DFT results

HSE06-D3(BJ)//r2SCAN+rVV10 run on β-Si3N4(0001) with 6.0 F and 6.0 NH per nm², etch step (*N)2(*NH)SiF + HF(g) + NH3(g) → (*N)(*NH)SiF2 + *NH + NH3(g) (HF breaking the Si-N back bond (to *N), with NH3 as the proton's relay), 1.50 nm² cell (remark: not checked against measurements) finished: total adsorption energy of the two co-adsorbed reactants (negative for exothermic adsorption) = -1.13 eV
HSE06 on r2SCAN geometries run on amorphous Ga-Zn-O with Ga:Zn = 1:1, O atom (bonded to 3 Ga at 1.83 to 1.89 Å), defect-free, quenched sample 7 (remark: such values missed their lab check; a learned potential made the glass) finished: oxygen-17 quadrupolar coupling C_Q = 5.20 MHz
r2SCAN+rVV10 run on (OH + H)/Ge(100)-(2×1) with one pair on every dimer and all pairs oriented alike along the row, band of the bend of OH bonded to Ge (the higher in wavenumber of 2 such; one mode per cell) at the reacting site after the step O-H* + Hf(NEtMe)4 → O-Hf(NEtMe)3* + HNEtMe, 1.3 nm² cell (remark: not checked against measurements; the product may have lower forms) finished: out-of-plane IR intensity per cell = 9.7 km/mol
HSE06-D3(BJ)//r2SCAN+rVV10 with a ωB97M-V cluster correction run on (2×1) Si(100) with one hydrogen atom chemisorbed on each atom of the surface dimers, etch step (*Si)2(*SiH)Si(NH2) + HCl(g) → (*Si)2SiCl(NH2) + *SiH2 (HCl breaking the Si-Si dimer bond), 1.18 nm² cell (remark: not checked against measurements) finished: ΔE_rxn from isolated reactants to product = -1.15 eV
r2SCAN on r2SCAN+rVV10 geometries run on aminated m-HfO2(001) (3.8 μ-NH2 nm⁻², 3.8 μ-OH nm⁻²), F atom (bonded to 2 Hf of the surface) of reacted MoF6 (split into F5Mo (on O) and F (on Hf)), coverage 0.95 per nm² (remark: the surface is metastable, as it has a lower form; other products may be lower) finished: ground-state Bader charge of F = -0.78 e, final-state Bader charge of F, including the core-hole charge = -0.02 e, Bader electrons gained by the adsorbate upon core-hole creation (overestimates the charge transfer) = 0.10
DFT-r2SCAN run on amorphous In-Ga-O with In:Ga = 1:2, Ga atom (with a share of the trapped electrons; neighbours O at 1.90, 1.93 and 1.94 Å; nearest metal Ga at 2.62 Å; 1.71 Å from the defect) at an O vacancy with one H 2.3 Å away (charge -1; as H on metal; the missing O was bonded to 1 In and 3 Ga; the metals nearest to the vacant site are Ga at 1.6 Å, Ga at 1.7 Å, Ga at 2.3 Å, In at 2.7 Å and Ga at 3.3 Å) (remark: such values missed their lab check; a learned potential made the glass; metals trap two of the electrons, and in HSE06 such forms are almost never as stable as charge +1; the sign means little, as η is near 1) finished: gallium-71 quadrupolar coupling C_Q = 17.5 MHz, electric field gradient asymmetry parameter = 0.96
PBEsol on HSE06 geometries run on alpha-quartz silicon(IV) oxide, K_{i} center, charge 0, spin 1/2, about C1 symmetry, nucleus: O with 2 Si at 1.60 to 1.61 Å, 3.59 Å from the atom with the most spin, mean of 2 alike (remark: this charge is never the stable one) finished: ¹⁷O isotropic hyperfine coupling constant = -17.9 MHz, A_dip(¹⁷O) (A∥ = A_iso + 2A_dip) = -1.04 MHz, ¹⁷O nuclear quadrupole coupling e²Qq/h = -5.24 MHz, N↑ − N↓ in the atom's Voronoi cell = 0.032 electrons
rev-vdW-DF2 run on C2H5 on Rh(111) with 6.0 preadsorbed Cl atoms per nm², 1.01 nm² cell (remark: this method missed its lab check on clean surfaces) finished: formation energy w.r.t. CH4(g) + H2(g) = 1.13 eV, weakening of adsorption relative to the clean surface (positive if weaker) = 0.18 eV